Simulation summary

Within r2SCAN, the YCu3Au2 (10-11) surface in R3m is found to have a specific surface energy of 1.3 J/m2. Within r2SCAN, the Zn8TlAl7As8S8 (11-20) surface in R3m is found to have a specific surface energy of 0.6 J/m2. Within r2SCAN+U, the Ca7Mn8Si17O48 (1-10) surface in P1 is found to have a specific surface energy of 0.9 J/m2. the Bi3V2Br4 (112) surface in P-1 was studied in r2SCAN+rVV10 (remark: perhaps lowered by a distortion), where its specific surface energy equals 0.4 J/m2. Within r2SCAN, the (110) surface of Zr2AlSi in Amm2 is found to have a specific surface energy of 1.8 J/m2. the NiPd5 (106) surface in P4/mmm was studied in r2SCAN, where its specific surface energy equals 1.6 J/m2. The (110) surface of ZnBe3Te4 in I-42m was studied in r2SCAN, where its specific surface energy equals 0.4 J/m2. Within r2SCAN+D4, the copper(II) telluride (0001) surface in P3m1 is found to have a specific surface energy of 0.2 J/m2. The (101) surface of Sr2GeVO6 in I4/mmm was studied in r2SCAN, where its specific surface energy equals 0.8 J/m2. The (01-13) surface of Ga2HfS4 in P3m1 was studied in r2SCAN+rVV10 (remark: may be polar), where its specific surface energy equals 0.8 J/m2. Within r2SCAN, the BaAg3ZnTa3O12 (01-12) surface in R-3 is found to have a specific surface energy of 0.8 J/m2. the WSi (001) surface in P4/nmm was studied in r2SCAN, where its specific surface energy equals 2.5 J/m2.